Computed values

Task: estimate the PET-OMat-S+D3(BJ) (machine-learned potential) result for trigonal magnesium orthosilicate [P-3m1] (under biaxial strain of +1.5% in the (10-10) plane).
Answer: elastic strain energy 3.885 meV/atom and avg. in-plane stress (+ = tension) 3.908 GPa